crystal & space group & theory & modulus of rigidity [GPa] & tensile modulus [GPa] \\
\hline
AlVN2 & P63/mmc & r²SCAN & 266 & 621 \\
GaMo$_{3}$Se$_{3}$ & P$\bar{3}$, no. 147 & r²SCAN & 21 & 53 \\
Zn$_{6}$O$_{5}$F$_{2}$ & I$\bar{4}$m2, no. 119 & r²SCAN & 13 & 37 \\
Hf$_{5}$Ga$_{2}$B$_{8}$ & P$\bar{6}$m2, no. 187 & r²SCAN & 112 & 282 \\
WMoO6 & P21 & r2SCAN+rVV10 & 51 & 113 \\
TlCu$_{31}$O$_{48}$ & R3, no. 146 & r2SCAN+U & 92 & 238 \\
K$_{2}$Nb$_{3}$S$_{6}$ & P6$_{3}$/mcm, no. 193 & r²SCAN & 37 & 92 \\
HoNi5Si3 & Pnma, No. 62 & r²SCAN & 75 & 197 \\
Ir$_{8}$ZnAl$_{7}$ & Pm$\bar{3}$m, no. 221 & r²SCAN & 141 & 356 \\
Sc$_{4}$Cr$_{5}$MoO$_{24}$ & Cmm2, no. 35 & r2SCAN+rVV10 & 25 & 60 \\
BiNb$_{3}$O$_{10}$ & P$\bar{1}$, no. 2 & r²SCAN & 63 & 159 \\
Ba$_{3}$NiC$_{6}$ & P6$_{3}$/m, no. 176 & r2SCAN+rVV10 & 19 & 51 \\
Ni$_{16}$Si$_{31}$B & I$\bar{4}$3m, no. 217 & r²SCAN & 56 & 152 \\
LuNi$_{3}$ & P$\bar{4}$m2, no. 115 & r²SCAN & 64 & 168 \\
Sm$_{2}$MnInO$_{6}$ & P2$_{1}$/c, no. 14 & r2SCAN+U & 66 & 172 \\
BaCuAl$_{4}$Si$_{2}$ & R$\bar{3}$m, no. 166 & r²SCAN & 47 & 115 \\